First-principles data

| formula | space group | case | functional | remark | result |
|---|---|---|---|---|---|
| AgAuLaGe2 | I-4m2, tetragonal | point defect Ni_Au, 20% Ni substitution | r2SCAN meta-GGA | - | lattice constant a 4.382 Å; lattice constant c 10.67 Å; mean distance from the doped site to its 4 nearest neighbours 2.429 Å; change in volume per atom -1.766 % |
| InAlBi2 | I-42d | (110) surface, 9.3 Å film | vdW-DF3-opt1 | doubtful: it includes the strain energy of another functional's geometry | surface energy 0.5 J/m2 |